crystal & symmetry & system & method & remark & ¹⁷⁷Hf isotropic hyperfine parameter a$_{iso}$ [MHz] & axial part (A∥ − A$_{iso}$)/2 of the ¹⁷⁷Hf hyperfine tensor [MHz] \\
\hline
monoclinic HfO2 & P21/c & Br on O's site, charge 0, spin 1/2, on the O site with 3 Hf at a mean 2.08 Å, about C1 symmetry, nucleus: Hf with 7 O at 2.04 to 2.28 Å, 3.05 Å from the atom with the most spin & PBEsol on HSE06 geometries & hardly checked against measurements for such a metal; the orbital term is left out, and may be large; the isotropic part lacks core polarization & -11.9 & 5.95 \\
HfZrO4 & Pc & Ga on Hf's site next to N on O's site, polar orthorhombic phase, Hf and Zr in alternate (001) planes, charge +3, spin 1/2, on the O site with 1 Hf and 2 Zr at a mean 2.11 Å, about C1 symmetry, nucleus: Hf with 7 O at 2.09 to 2.27 Å, 2.98 Å from the atom with the most spin & PBEsol on HSE06 geometries & the isotropic part lacks core polarization & 23.4 & 2.26 \\